First-principles data

Q: What does r2SCAN meta-GGA give for Sc2HfPd3Ge3(110) (space group Amm2, orthorhombic) (film thickness 7.3 Å)?
A: The surface energy σ is 1.84 J/m².

Q: What does r2SCAN meta-GGA give for Ca2Pt2GaSn3 (space group Cm, monoclinic)?
A: The density of electronic states g(E) within roughly 0.4 eV on either side of the Fermi level is 0.316 states/eV per atom.